At the MACE-MPA-0 (machine-learned potential) level, ordered NiGe0.5Si0.5 [Pmn2_1] shows a mean atomic volume of 12.8 Å³ per atom.

At the PBE level, ordered Sc0.5In0.5N [C2/m] shows a bulk modulus B of 178 GPa.

According to PBE, the (11-20) surface of Mg2PCl [P3m1] (7.9 Å film) has an ionization potential (IP) of 4.99 eV.

According to PBE, a (100) film of Fe2Ni3 (about 7 Å thick ({211} on the underlying cubic axes), with Pt for the outermost Ni) has a WF of 4.90 eV.

At the vdW-DF-cx level, Ba3Al2Si2(010) [Immm] (12.8-Å-thick slab) shows a density of states within about 0.2 eV of the Fermi energy of 0.592 states/eV per atom.

At the r2SCAN level, the (010) surface of TaVO5 [P21/m] (5.6 Å film) shows an EA of 4.80 eV.

According to PET-OMat-S (machine-learned potential), a neutral N interstitial in B2 IrAl [Pm-3m] (32-atom cell, Ir-rich) has a formation energy of 3.28 eV.

At the PBE level, ordered Cd0.5Zn0.5S(11-20) [P3m1] (8.0-Å-thick slab) shows an EA of 4.03 eV.

According to PBEsol, an Al atom occupying a Zn lattice site (6-fold site) in CaZn5 [P6/mmm] (10% Al doping) has a unit-cell parameter a of 5.315 Å, a lattice constant c of 4.157 Å, an average nearest-neighbor distance at the 6-coordinate dopant site of 2.600 Å and a change in average atomic volume of 1.103 %.

At the HSE06 level, a neutral I vacancy defect in Ca3PI3 [Pm-3m] (28-atom simulation cell) shows a calculated highest occupied to lowest unoccupied eigenvalue gap of 1.125 eV, a net spin magnetic moment per cell of 1 μ_B and a largest single-site spin moment (m_max) of 0.054 μ_B.

At the revPBE+D3(BJ) level, a neutral In vacancy defect in delafossite copper indium oxide (28-atom simulation cell) shows a calculated max. energy gap near EF of 0.854 eV and a calculated highest occupied to lowest unoccupied eigenvalue gap of 0.000 eV.

According to PBEsol, a neutral Si-on-Ge antisite (site 1 of 2) in Si2CGe [R3m] (32-atom cell) has a density of states within about 0.4 eV of the Fermi energy of 0.206 states/eV per atom.

According to PBEsol, neutral B in an interstitial position in B20 cobalt monosilicide (Si-rich environment, 32 atoms per supercell) has a formation energy of 3.17 eV.

At the PBE+D3(BJ) level, Ga2AlIn3P4As2 [Cm] shows an electron band mass of 0.07 mₑ.

At the PET-OMat-S (machine-learned potential) level, ZnSb2 [Pa-3] shows a mean atomic volume of 25.4 Å³ per atom.

According to PBE, zinc-blende CdS [F-43m] has a Voigt-Reuss-Hill Poisson ratio ν_VRH of 0.354, a longitudinal wave velocity of the polycrystalline aggregate of 4.096 km/s, a transverse elastic wave velocity in the polycrystal of 1.946 km/s and a θD^el of 219.7 K. As measured, CdS (P63mc) has a longitudinal speed of sound of 4.47 km/s. As measured, CdS (hexagonal, P63mc) has a Poisson's ratio of 0.38 (293 K, polycrystal average from single-crystal data). As measured, CdS (wurtzite, P63mc) has a transverse speed of sound of 1.84 km/s and a Debye temperature of 219 K (0 K).